Simulation summary

HSE06 predicts that Sr4Sb2O9 (space group No. 14) has a theoretical least direct gap of 3.31 eV.

HSE06 predicts that magnesium diarsenate (space group No. 227) has a theoretical least direct gap of 2.56 eV.

r2SCAN predicts that Cd2BeO3 (space group Pca21) has a theoretical least direct gap of 0.84 eV.

HSE06 gives Li2AgF6 (space group No. 14) a theoretical least direct gap of 2.25 eV.

r2SCAN gives gold sesquioxide (space group No. 11) (spin-paired calculation) a theoretical least direct gap of 0.27 eV.

r2SCAN+U gives CaF2 (space group P42/mnm) a theoretical least direct gap of 7.60 eV. Experiment gives CaF2 (fluorite, Fm-3m) a smallest direct gap of 11.7 eV (single crystal, Γ15-Γ1 interband transition, above exciton peak, reflection spectra).

r2SCAN+U predicts that Ni3FeGaTcO8 (space group No. 160) has a theoretical least direct gap of 2.11 eV.

HSE06 predicts that Pa2Sn4O9 (space group No. 12) has a theoretical least direct gap of 2.03 eV.

HSE06 gives InWN3 (space group No. 166) a theoretical least direct gap of 2.83 eV.

r2SCAN gives ZrSi2N4 (space group Cmce) a theoretical least direct gap of 0.94 eV.

HSE06 predicts that NaBaAlWO6 (space group No. 186) has a theoretical least direct gap of 3.86 eV.

HSE06 gives Si3O6I (space group No. 166) a theoretical least direct gap of 2.93 eV and a theoretical band gap with spin-orbit coupling of 2.59 eV.